HSE12 run on Ca2Mg3Y (P4/mmm), Zn substituting for Mg (14-fold site), 1 in 12 finished: electronic density of states near the Fermi level (within about 0.4 eV) = 0.648 states/eV per atom
mBEEF run on Ti8CN3 (P-4m2) finished: electronic density of states near the Fermi level (within about 0.4 eV) = 0.498 states/eV per atom
HSE06+D3(BJ) run on Nb2SSeTe2 (P3m1) (remark: doubtful: the cell's symmetry or starting geometry may have kept it from a lower structure) finished: electronic density of states near the Fermi level (within about 0.4 eV) = 0.534 states/eV per atom
HSE06 run on MoV9 (C2/m) finished: electronic density of states near the Fermi level (within about 0.4 eV) = 1.064 states/eV per atom
GAM run on ordered Zr1.5Ti1.5TaSi4 (Pm), neutral Zr vacancy (site 1 of 3), 32-atom cell finished: electronic density of states near the Fermi level (within about 0.4 eV) = 0.432 states/eV per atom
PBEsol run on VNbP (P31m) finished: electronic density of states near the Fermi level (within about 0.4 eV) = 0.615 states/eV per atom
r²SCAN+SOC run on Rh2W (I41/amd) finished: electronic density of states near the Fermi level (within about 0.4 eV) = 0.726 states/eV per atom
PBEsol run on ZnNi2IrSc4 (R-3m), neutral Zn vacancy, 32-atom cell finished: electronic density of states near the Fermi level (within about 0.4 eV) = 0.663 states/eV per atom
HSE12s run on GaZnBa (Pnma) finished: electronic density of states near the Fermi level (within about 0.4 eV) = 0.610 states/eV per atom
r2SCAN run on ζ-Zn13Fe, Ga on the Zn site (site 1 of 5), 7.69% Ga finished: electronic density of states near the Fermi level (within about 0.4 eV) = 0.250 states/eV per atom
r²SCAN+rVV10 run on NiHfGe2 (P4/nmm), neutral interstitial Ge, 32-atom cell finished: electronic density of states near the Fermi level (within about 0.4 eV) = 0.541 states/eV per atom
r2SCAN run on RhIr3 (C2/m), neutral Ir-on-Rh antisite, 32-atom cell finished: electronic density of states near the Fermi level (within about 0.4 eV) = 0.984 states/eV per atom
r²SCAN+rVV10 run on Fe4TiMg (F-43m) (remark: doubtful) finished: electronic density of states near the Fermi level (within about 0.4 eV) = 0.793 states/eV per atom, spin polarization ratio near the Fermi energy = -48.30 %, largest local magnetic moment (spin contribution) = 2.521 μB
HISS run on InSrB2O6 (R-3), neutral Sr vacancy, 40-atom cell (remark: doubtful: the average over energy may be far from the value at the Fermi level itself, and can even change the other way) finished: electronic density of states near the Fermi level (within about 0.4 eV) = 0.392 states/eV per atom
PBEsol run on Heusler FeCo2Ge (Fm-3m), Zn substituting for Fe, 1 in 8 finished: electronic density of states near the Fermi level (within about 0.4 eV) = 0.975 states/eV per atom, spin polarization ratio near the Fermi energy = -60.73 %, total spin magnetic moment of the cell = 39.78 μB, largest local magnetic moment (spin contribution) = 2.847 μB
AM05 run on GaCuZr4 (I422) finished: electronic density of states near the Fermi level (within about 0.4 eV) = 1.088 states/eV per atom
r2SCAN run on Zn2AuPd5Ca8 (Fmm2) finished: electronic density of states near the Fermi level (within about 0.4 eV) = 0.418 states/eV per atom, ΔH_mix relative to Ca4Au3Zn (Pmm2) and Ca4Pd3Zn (Pmm2) = -11.18 meV atom⁻¹
vdW-DF run on Sn2In3IrLa3 (P-62m), Y on the La site, 11.1% Y finished: electronic density of states near the Fermi level (within about 0.4 eV) = 0.424 states/eV per atom
HSEsol run on Ta4V5WC5 (P3m1), B substituting for C (site 1 of 5), 20% B finished: electronic density of states near the Fermi level (within about 0.4 eV) = 0.302 states/eV per atom
optB88-vdW+U run on Cu2LaSb2Se2O4 (I4/mmm) finished: electronic density of states near the Fermi level (within about 0.4 eV) = 0.257 states/eV per atom
PBEsol run on Ru2YGe2 (I4/mmm) finished: electronic density of states near the Fermi level (within about 0.4 eV) = 0.553 states/eV per atom
LDA run on RhSrGe3 (I4mm), neutral Ge-on-Rh antisite, 25-atom cell finished: electronic density of states near the Fermi level (within about 0.4 eV) = 0.339 states/eV per atom
PBEsol run on CoCu2Ba2O2SeS (Cmmm) finished: electronic density of states near the Fermi level (within about 0.4 eV) = 0.467 states/eV per atom, spin polarization ratio near the Fermi energy = -54.14 %, largest local magnetic moment (spin contribution) = 1.944 μB, ΔH_mix relative to Ba2Cu2CoO2S2 (I4/mmm) and Ba2Cu2CoO2Se2 (I4/mmm) = 2.448 meV atom⁻¹
vdW-DF-C09 run on ordered Hf0.25Zr0.25Ti0.5N (P4/mmm), Ge on the Ti site, 1 in 8 finished: electronic density of states near the Fermi level (within about 0.4 eV) = 0.396 states/eV per atom